Calculated properties

* Ni<sub>4</sub>ScIn<sub>6</sub>SnO<sub>16</sub> (P2/m): r2SCANh density 6.47 g/cm³, energy above competing phases 74 meV/atom
* TaNbSiTe4 (P21): r2SCAN+rVV10 volume 26 Å³/atom
* Cs2NaSbCl6 double perovskite (Fm-3m): rev-vdW-DF2 theoretical least direct gap 3.22 eV
* SrNd<sub>3</sub>Te<sub>4</sub> (R-3m): r2SCAN density 6.43 g/cm³, energy above competing phases 11 meV/atom, states at Fermi level 0.51 per eV per atom
* Li<sub>2</sub>Ti<sub>3</sub>Pt<sub>2</sub>AuIn<sub>3</sub> (I-4m2), start: r²SCAN: G₀W₀@r2SCAN least direct gap by G0W0 from r2SCAN 0.95 eV, excess of the least direct gap over the band gap by G0W0 from r2SCAN 0.11 eV
* SrCaMn2Bi2H2 (Pmma), (001) surface: r2SCAN (remark: may be polar) surface energy 1.1 J/m2
* NbOsSb(331) slab (F-43m): r2SCAN (remark: may be polar) surface energy 2.1 J/m2
* ScInSe<sub>2</sub> (R-3m): r2SCAN+rVV10 formation energy -1.4 eV/atom
* MnNi<sub>2</sub>Al<sub>3</sub> (P4/mmm): r2SCAN+DMFT at 600 K with a fixed double counting, paramagnetic, with an assumed rate for phonons resistivity at 600 K by DMFT 83 μΩ cm, Seebeck coefficient at 600 K by DMFT -5 μV/K
* CdScInO<sub>4</sub> (Pnma): r2SCAN volume 12 Å³/atom
* Zn<sub>9</sub>Ga<sub>4</sub>Te<sub>11</sub> (Pmm2): r2SCAN+rVV10 formation energy -0.4 eV/atom
* PbSnPoTe (R3m), temperature: 300, bands: hse06: Boltzmann transport with scattering in proportion to the density of states (r2SCAN's bands fitted to HSE06's, with spin-orbit coupling) Seebeck coefficient without doping at 300 K, with scattering in proportion to the density of states -41 μV/K
* InZrSe3 (R-3): r2SCAN holes' distance to the next band at their edge 0.64 eV, holes' least distance to the next band, among the states near their edge 0.37 eV, distance from the holes' edge to the other spin's 0.00 eV
* CaAg<sub>6</sub>Mg<sub>2</sub>Ge<sub>4</sub>O<sub>12</sub> (C2/m): r2SCAN shear modulus 57 GPa, Young's modulus 148 GPa
* MgZnNi<sub>3</sub>O<sub>8</sub> (R-3m): HSE06 theoretical band gap 2.5 eV
* Co2AlGe2 (P-3m1), (11-20) surface, no spin: r2SCAN surface energy 1.4 J/m2